Calculated properties

formula  symmetry  case  method  remark  result
clean (001)-oriented C54 TiSi2 surface  -  surface Ti atom (bonded to 8 Si, and to I and Ti of the adsorbate; level with the adsorbate-free surface's top heavy atom; one of 2 alike) beside intact adsorbed TiI4, adsorbed at a surface density of 0.64 × 10¹⁴ per cm²  RPBE ΔSCF on r²SCAN+rVV10 geometries  its lab check passed, but had no case like this; the thin slab distorts; the surface is metastable, as it has a lower form; partly dissociated, with a bond stretched by over 18%; its calibration, in a metal, may not carry over  Ti 2p3/2 core-level binding energy (CLBE, Fermi-level reference, aligned to one measured peak) 453.90 eV
SiH2Cl2* → SiHCl2* + H* step on Si-terminated NbSi2(10-12) at a CH3 precoverage of 7.8 nm⁻²  -  periodic surface cell of 1.53 square nanometres  harmonic transition-state theory on optB88-vdW//rev-vdW-DF2  the same calculation in rev-vdW-DF2 missed its lab check on clean surfaces' barriers; the surface itself rearranges; the layer rearranges into a higher form than its reference, and a lower one may exist; may include a further rebuilding of the surface; the barrier may be far too high, as the top wasn't joined to the reactant; no saddle, as the path falls straight to the products  300 °C reverse rate constant per site at unit coverages, log10(k/s⁻¹) 0.6
one additional N atom incorporated in an amorphous Ta50N32O18 matrix  -  mean value for the set of cells  r2SCAN  not checked against measurements; a cell of the glass isn't fully settled; the settled glass's own saddles weren't calculated, which makes the barrier unsure; an unconverged hop may be higher; exchange with the host's own atoms wasn't searched, and may be easier; a learned potential made the glass  ZPE correction to the permeation activation energy, relative to gaseous N2 0.01 eV
amorphous indium zinc oxide with an atomic In:Zn ratio of 2:1  -  In atom (neighbours O at 2.03, 2.10 and 2.14 Å; H at 1.74 Å; nearest metal Zn at 3.25 Å; 1.74 Å from the defect) at an O vacancy holding one H (charge -1; as H on metal; the missing O was bonded to 3 In; nearest metals In at 1.8 Å, In at 2.1 Å, In at 2.7 Å, In at 3.5 Å and In at 3.6 Å)  r²SCAN ΔSCF  not checked against measurements; a learned potential made the glass; it may ionize in a larger cell; metals trap two of the electrons, and in HSE06 such forms are almost never as stable as charge +1; without the cell's charged background, about 0.2 eV higher per unit of positive charge  In 3d core-level binding energy shift relative to the In average in the defect-free film -0.11 eV
pristine monoclinic ZrO2(-111)  -  F atom (bonded to Zr of the surface) of the adsorbed product of the step WF5* → WF4* + F* (earlier: WF6 dissociates at its bond to F), adsorbed at a surface density of 0.75 × 10¹⁴ per cm²  PBEsol ΔSCF on r²SCAN+rVV10 geometries  its lab check passed, but had no case like this; the product may have lower forms  F 1s BE (vs. E_vac of the adsorbate-free surface, one-point calibration to experiment) 688.77 eV
oxygen interstitial near the heterointerface of an amorphous HfO2 film on amorphous InGaZnO4  -  interface #1, 1.6 Å into a-InGaZnO4, bonds: In ×1, O ×1, Zn ×1 for charge 0 and Hf ×1, In ×1, Zn ×1 for charge -2  r2SCAN  one site in one model; a metastable level in HSE06; the glass itself may hold the carrier; the same calculation in HSE06 missed its lab check  (0/-1) charge transition level above the VBM of amorphous InGaZnO4 1.37 eV
reaction Al(CH3CH(CH2)CH3)(iPr-amd)* → Al(CH3CH(CH2)CH3)* + iPr-amd* on Al-terminated Ni2Al3(10-11)  -  iPr-amd: N,N'-diisopropylacetamidinate  harmonic transition-state theory on r²SCAN+rVV10//rev-vdW-DF2  the same calculation in rev-vdW-DF2 missed its lab check on barriers  200 °C forward rate constant, log10(k/s⁻¹) 0.1; 300 °C forward rate constant, log10(k/s⁻¹) 2.6; 400 °C forward rate constant, log10(k/s⁻¹) 4.3; 300 °C reverse rate constant per site at unit coverages, log10(k/s⁻¹) -0.1
sapphire (aluminum oxide)  -  Ge-on-Al substitution paired with a Cl-on-O substitution (Ge_Al–Cl_O), charge +1, spin 1/2, about C1 symmetry, nucleus: Cl with 3 Al at 2.12 to 2.25 Å and 1 Ge at 2.38 Å, part of the defect, 2.38 Å from the atom with the most spin  r²SCAN on HSE06 geometries  this charge is never the stable one; the isotropic part lacks core polarization; in a test radical the isotropic part was over 25% off the all-electron value  a_iso(³⁵Cl) 39.4 MHz; b(³⁵Cl) (with A∥ = a + 2b) 9.94 MHz
homogeneous gas reaction in which PtF6 and SiH2Cl2 swap ligands to yield PtClF5 and SiH2ClF  -  -  transition-state theory with Eckart tunneling on ωB97M-V//ωB97X-D3(BJ)  not checked against measurements; in ωB97M-V at 300 °C it's limited by collisions, so only an upper bound; a lower saddle may exist; overstated, as the saddle lies below the reactants; strong spin-orbit coupling is left out  base-10 logarithm of the limiting high-pressure rate constant k∞ in cm³ molecule⁻¹ s⁻¹ at 100 °C -9.6; base-10 logarithm of the limiting high-pressure rate constant k∞ in cm³ molecule⁻¹ s⁻¹ at 200 °C -9.5; base-10 logarithm of the limiting high-pressure rate constant k∞ in cm³ molecule⁻¹ s⁻¹ at 300 °C -9.5; base-10 logarithm of the limiting high-pressure rate constant k∞ in cm³ molecule⁻¹ s⁻¹ at 400 °C -9.5
product complex of the gas-phase ligand exchange Ti(N(CH3)2)2Cl2 + Si2H6 → TiH(N(CH3)2)Cl2 + CH3N(CH3)SiH2SiH3  -  spin singlet  ωB97X-D3(BJ)  -  entropy minus the summed entropies of the isolated reactants, all at 1 bar and 298 K -193.1 J/(mol K); Σq_Hirshfeld (atoms of reactant 1) 0.01 e
4H-silicon carbide  -  P-on-Si substitution paired with an As-on-Si substitution (P_Si–As_Si), 4H, Q = 0, Si–C bonds of 1.88–1.89 Å (4 bonds) at one Si site and 1.89–1.90 Å (4 bonds) at the other  r2SCAN  such values missed their lab check  initial-state C 1s core-level shift ΔEB with respect to the perfect crystal for the atom at 1.4 Å from the defect centre -0.47 eV; initial-state C 1s core-level shift ΔEB with respect to the perfect crystal for the atom at 2.1 Å from the defect centre 0.56 eV; initial-state C 1s BE shift vs. the perfect crystal (avg. of 2 atoms, 2.6 Å from defect center) 0.47 eV; initial-state Si 2p BE shift vs. the perfect crystal (avg. of 2 atoms, 2.6 Å from defect center) -0.15 eV; initial-state C 1s BE shift vs. the perfect crystal (avg. of 2 atoms, 3.0 Å from defect center) 0.54 eV; initial-state C 1s core-level shift ΔEB with respect to the perfect crystal for the atom at 3.4 Å from the defect centre 0.28 eV
SiH2Cl* on Si-terminated CoSi2(111) at a preadsorbed EtCp coverage of 3.4 nm⁻²  -  periodic surface cell of 1.49 square nanometres  rev-vdW-DF2  this method missed its lab check on clean surfaces; the layer has a lower arrangement that the search missed; the clean surface's cell may differ in width  E_ads − E_ads(clean surface), positive if weaker 0.82 eV
the reactant complex of the gas-phase protolysis Ta(CH3)3Cl2 + CH3CH2OH → Ta(CH3CH2O)(CH3)3Cl + HCl  -  singlet  ωB97X-D3(BJ)  -  H-Cl internuclear distance for the bond formed in going from reactants to products 3.27 Å; H–Cl Mayer BO (bond made in the reaction) 0.00
MgCl2(10-14)  -  reaction Mg* + 2 Cl* + CH3COOH(g) → Mg vacancy + MgCl(CH3COO)(g) + HCl(g) at a top Mg atom (originally bonded to 5 Cl), in-plane supercell area: 1.56 nm2  ωB97M-V//r²SCAN+rVV10  r2SCAN+rVV10 missed its lab check on which materials etch  overall reaction energy per removed atom 3.14 eV
Co diffusion along the Σ17 (410)[001] symmetric tilt grain boundary in fcc Cu  -  -  r2SCAN  this method missed its lab check  energy of substitutional Co relative to the lowest-energy Co configuration there 0.00 eV; excess energy of the Co_Cu–V_Cu defect complex over the most favorable Co state there 0.43 eV; relative energy of the Co interstitial or interstitialcy, referenced to the most stable Co state there 0.40 eV
Re (rhenium)  P63/mmc  interstitial N (N_i), preferred site, N with 6 Re nearest neighbors, NH3 as N source and H2 as by-product  r2SCAN  this method missed its lab check on heats of solution  E_sol (no ZPE) 1.19 eV; ZPE-corrected solution energy 0.78 eV
HfZrO4  Pc  Al on Zr's site next to Sc on Hf's site, polar orthorhombic phase, Hf and Zr in alternate (001) planes, charge -1, spin 1/2, about C1 symmetry  DD-PBE0 on HSE06 geometries  this charge is never the stable one  total aluminum spin population -0.01 electrons; total hafnium spin population 0.00 electrons; total oxygen spin population 1.03 electrons; total scandium spin population -0.01 electrons; total zirconium spin population -0.01 electrons
clean cobalt (0001) surface  -  reaction Cu(acac)2 → Cu(acac)* + acac* (dissociative adsorption), 0.84 nm² simulation cell  rev-vdW-DF2//r²SCAN+rVV10  not checked against measurements  product energy referenced to the separated reactants -2.73 eV; E(product, best site found) − E(separated reactants) -2.86 eV
one additional O atom incorporated in an amorphous W39Si23N38 matrix  -  in one cell, at the highest saddle of the easiest endless path, with nearby atoms Si 1.70, Si 1.76, Si 1.83, W 2.42 Å away, without zero-point energy  r2SCAN  not checked against measurements; a cell of the glass isn't fully settled; the settled glass's own saddles weren't calculated, which makes the barrier unsure; a lower path may have been missed; for H in metallic glasses such barriers are mostly above the measured ones; a learned potential made the glass  activation energy Qp for permeation from gaseous triplet O2 on a per-atom basis -0.18 eV
CH3CH2I* → CH3CHI* + H* on Ru(0001) precovered with 2.0 CH2CHCHCH2/nm²  -  periodic surface cell of 1.02 square nanometres  optB88-vdW//rev-vdW-DF2  the same calculation in rev-vdW-DF2 missed its lab check on clean surfaces' barriers; an adsorbed state may be short-lived; only an estimate, as no saddle converged; further bonds break past the saddle; the top lies below the separated reactants or products  reverse reaction barrier with respect to separately adsorbed products -0.82 eV
reactant complex of the protolysis reaction MoO2Cl2 + CH3C(O)OH → MoO2(CH3C(O)O)Cl + HCl in the gas phase  -  spin singlet  PW6B95-D3(BJ)//ωB97X-D3(BJ)  not checked against measurements  ΔH(298 K) relative to separated reactants -38.6 kJ mol⁻¹
CuAu-ordered GaAlAs2  P-4m2  Nb on Al's site, an ordered alloy  r²SCAN with HSE06 band edges  a charge may not be stable  highest stable charge q 2 e
Si2CN4  Aea2  Ti on C's site  HSE06  -  Ti–N nearest-neighbour bond length for charge +2 1.73 Å; off-center distance of the Ti dopant, charge state +2 1.94 Å; Ti–N nearest-neighbour bond length for charge +1 1.68 Å; off-center distance of the Ti dopant, charge state +1 1.79 Å; Ti–N nearest-neighbour bond length for charge 0 1.72 Å; off-center distance of the Ti dopant, charge state 0 1.11 Å
a parallel bilayer of CdCl2 on GaSe in AbbA BcA stacking  -  sites lettered from the bottom, anions in capitals, strained to a common lattice  HSE06 on r²SCAN+rVV10 geometries  not checked against measurements  computed band gap 2.6 eV
Si-O bond cleavage in Si(C(CH3)3)(OH)2-OSiH3 by HF plus H3O⁺ in aqueous solution (low-k film or silane monolayer cluster model)  -  extra explicit H2O: 3, etchant: 1 mol/L, preassociated, mechanism: associative  ωB97M-V/SMD//B3LYP-D4  this method missed its lab check  electronic energy ΔE of the prereaction complex referenced to the free reactants -48.9 kJ mol⁻¹; electronic energy of TS1 (Si–F bond formation and 3 H transfers) relative to the separated reactants 5.1 kJ mol⁻¹; electronic energy of the first intermediate (adduct) relative to the separated reactants -43.9 kJ mol⁻¹; second-step (H transfer) transition-state electronic energy relative to the reactants at infinite separation -11.5 kJ mol⁻¹; INT2 (adduct) electronic energy relative to infinitely separated reactants -19.0 kJ mol⁻¹; electronic energy ΔE of the third TS (transfer of H) measured from the isolated reactants -14.7 kJ mol⁻¹
α-cristobalite SiO2(101) with 4.9 single silanols per nm²  -  band of the bend of OH bonded to Ru and Si (one mode per cell) at the reacting site before the step O-Ru(C5H5)* + H2O → O-Ru(OH)* + CpH (earlier: RuCp2 binds at O-H and loses Cp as CpH), 1.6 nm² cell  PBEsol  not checked against measurements  IR intensity per cell with the field normal to the surface 7.5 km/mol
bare Ag(111)  -  ordered monolayer of the thiol C11H25NS (R-SH → RS* + ½ H2, R = 11-aminoundecyl), 4.63 molecules per nm², 1 per cell  rev-vdW-DF2  not checked against measurements; without the metal adatoms that real thiolates bind  reaction energy per molecule relative to the uncoated surface and gas-phase molecules (negative = favorable) -1.67 eV; area-normalized reaction energy with respect to the uncoated substrate and the vapor (negative values favorable) -7.7 eV/nm²
Ir (iridium)  Fm-3m  (111) cleavage through a layer of substitutional P on Ir sites, Γ_P = 3.91 nm⁻² (1 per 4 primitive 2D cells), cell charge q = 0, cleavage between atomic planes spaced by 2.22 Å, pre-cleavage state with P in the host  r2SCAN  -  P Bader charge 0.30 e; shortest phosphorus-iridium distance 2.317 Å; dilation normal to the plane of the sheet 0.03 Å
IrSi (iridium monosilicide)  Pnma  interstitial Cl (Cl_i), another low-energy configuration, Cl with 2 Si and 3 Ir neighbors and 0.74 Å from the closest Si site of the perfect crystal, host Si pushed off-site  r2SCAN  -  lowest of the three local vibrational mode energies of Cl (host atoms fixed) 26 meV; energy quantum of the second-highest of the three localised chlorine vibrations with the host held fixed 36 meV; highest of the three localised-mode energies of chlorine (frozen host) 52 meV
reaction 2 Ni(EtCp)2(g) + SiH3Cl(g) → Ni2Si(s) + 4 cyclo[C(CHCH3)CHCHCHCH](g) + 3 H2(g) + HCl(g)  -  -  rev-vdW-DF2  this method missed its lab check, putting depositions too far uphill  reaction energy without zero-point or thermal corrections 1.80 eV; reaction free energy ΔG(T = 200 °C, pi = 1 bar for each gas) -2.14 eV; reaction free energy ΔG(T = 300 °C, pi = 1 bar for each gas) -2.82 eV; reaction free energy ΔG(T = 400 °C, pi = 1 bar for each gas) -3.52 eV
AlEt3 adsorbed on hydroxylated bixbyite Y2O3(111), with 3.1 bridging OH per nm²  -  molecular adsorbate, areal density 0.52 nm⁻²  HSE06-D3//r²SCAN+rVV10  not checked against measurements; counts from the monomer, though the vapour can be largely dimers  Ead (negative values indicate attraction to the surface) -3.12 eV
C (carbon)  Fd-3m  Ti on a lattice site (Ti_C), total magnetic moment 0 μB for q = 0 and 1 μB for q = -1  DD-r²SCAN  such values missed their lab check  Franck–Condon relaxation energy in charge state 0 after a vertical transition from charge state -1 0.10 eV; Huang–Rhys factor for lattice relaxation after the charge-state change -1 → 0, evaluated in charge state 0 2.7; accepting-mode phonon energy ħΩ for charge state 0, along the 0/-1 configuration coordinate 36 meV; Franck–Condon relaxation energy in charge state -1 after a vertical transition from charge state 0 0.76 eV; Huang–Rhys factor for lattice relaxation after the charge-state change 0 → -1, evaluated in charge state -1 24; accepting-mode phonon energy ħΩ for charge state -1, along the 0/-1 configuration coordinate 32 meV